Simulation summary

Q: What does PBEsol give for the 180° domain wall on (100) in polar orthorhombic (Pca21) ZrO2 (with the tetragonal pattern kept and the polar layers in register, strained across the polar axis by 0% along a and +1.5% along b) (remark: not checked against measurements)?
A: The domain wall formation energy per unit area is 162.2 mJ/m², the Em of the whole wall for one step, with O retained in its cation tetrahedron is 79.4 mJ/m² and the polarization change across the domain wall, O staying in its cation tetrahedron is 103.7 μC cm⁻².

Q: What does PBEsol give for the 180° domain wall on (21-30) in wurtzite MgS (an IDB* with a kink every 2½ cells, whose step moves those kinks) (remark: not checked against measurements)?
A: The domain wall formation energy per unit area is 92.2 mJ/m², the Peierls barrier of the domain wall per unit area is 61.9 mJ/m² and the polarization change across the domain wall is 108.2 μC cm⁻².

Q: What does r²SCAN on r²SCAN+rVV10 geometries give for the 180° domain wall parallel to (10-10) in Al0.667Sc0.167Ga0.167N (wurtzite, P6_3mc) (the zigzag inversion boundary IDB*, one random arrangement of 216 sites) (remark: not checked against measurements)?
A: The domain wall formation energy per unit area is 206 mJ/m² and the mean barrier for uniform one-step translation of the domain wall without kinks or nuclei is 454 mJ/m².

Q: What does PBEsol on r²SCAN+rVV10 geometries give for the 180° domain wall parallel to (10-10) in Ga0.815Sc0.185N (wurtzite, P6_3mc) (the zigzag inversion boundary IDB*, one random arrangement of 216 sites) (remark: not checked against measurements)?
A: The domain wall formation energy per unit area is 233 mJ/m² and the mean barrier for uniform one-step translation of the domain wall without kinks or nuclei is 407 mJ/m².